{"formula": "amorphous HfO2 with 6.7 F per nm²", "case": "reaction [C4H9S]* + Ru(tmm)(CO)3 → [C4H9S]Ru(tmm)(CO)2* + CO (Ru(tmm)(CO)3 = tricarbonyl(trimethylenemethane)ruthenium) at a full inhibitor layer of butanethiol (bound by BuSH + F* → C4H9S* + HF; 4.2 per nm²), 1.19 nm² cell", "xc": "r2SCAN+rVV10", "remark": "not checked against measurements; one patch of a glass that a learned potential made; the slab has a lower form", "reaction energy (from the separated reactants to the adsorbed products) [eV]": 1.25, "reaction energy (from the separated reactants to the separated products) [eV]": 1.43}
{"formula": "clean (100) surface of TiN", "case": "reaction Mo(CO)6 → Mo(CO)5* + CO* at a full inhibitor layer of aniline (bound by aniline → C6H6N* + ½ H2; 4.5 per nm²), less one molecule per cell,, surface cell area 1.78 nm²", "xc": "r2SCAN+rVV10", "remark": "not checked against measurements", "reaction energy (from the separated reactants to the adsorbed products) [eV]": 0.26}
{"formula": "clean (10-10) surface of ruthenium", "case": "reaction Hf(NMe2)4 → Hf(NMe2)3* + NMe2* (Hf(NMe2)4 = tetrakis(dimethylamido)hafnium), surface cell area 0.92 nm²", "xc": "optB88-vdW//r2SCAN+rVV10", "remark": "not checked against measurements; its electronic state is in doubt; r2SCAN+rVV10's magnetism here may be an artefact", "reaction energy (from the separated reactants to the adsorbed products, with the surface annealed) [eV]": -4.02}
{"formula": "α-cristobalite SiO2(101) with 4.9 Si-H per nm²", "case": "reaction Ru(PhEt)(Et-chd) → Ru(PhEt)* + Et-chd (with further changes of bonds; Ru(PhEt)(Et-chd) = (1-ethyl-1,4-cyclohexadiene)(ethylbenzene)ruthenium), 1.63 nm² cell", "xc": "ωB97M-V//r2SCAN+rVV10", "remark": "not checked against measurements; other bonds change too", "reaction energy (from the separated reactants to the separated products) [eV]": 0.86}
{"formula": "clean (110) surface of tungsten", "case": "reaction Ta(NtBu)(NMe2)3 → C10H26N4Ta* + H* (by C-H scission; Ta(NtBu)(NMe2)3 = (tert-butylimido)tris(dimethylamido)tantalum) at a full inhibitor layer of aniline (bound by aniline → C6H6N* + ½ H2; 2.7 per nm²), surface cell area 1.48 nm²", "xc": "rev-vdW-DF2//r2SCAN+rVV10", "remark": "not checked against measurements; a product has no bond to the surface, and might desorb; the inhibitors move aside, over an unknown barrier", "reaction energy (from the separated reactants to the adsorbed products) [eV]": -0.08}